Calculated properties

## MoIrO6 (P4/mmm, tetragonal)
PBE results
DOS at E_F: 0.365 states/eV per atom